Calculated properties

r2SCAN+rVV10 predicts that NiTlS (nickel thallium sulfide) in C2/m has an atomic volume of 20.2 Å³ per atom.